Si(100)-(2×1), with one Br on each dimer atom, recoil ejection of Si from the surface, kick along the outward normal to the Si atom, which has 4 Si-Si bonds to the surface and lies 3.31 Å below the highest atom, 1.18 nm² cell at 0 K | RPBE on r²SCAN geometries (remark: the same calculation in r2SCAN missed its lab check on differences between elements' cohesive energies) | frozen-geometry removal energy E_rem of neutral Si 8.04 eV
hydroxylated monoclinic HfO2(-111), with 2.3 terminal OH and 2.3 bridging OH per nm², then modified (OH replaced by F: 4.6 per nm²), recoil ejection of Hf from the surface, kick along the outward normal to the Hf atom, which has 5 Hf-O and 2 Hf-F bonds to the surface and lies 1.19 Å below the highest atom, 1.31 nm² cell at 0 K | RPBE on r²SCAN geometries (remark: not checked against measurements) | frozen-geometry removal energy E_rem of neutral Hf 23.25 eV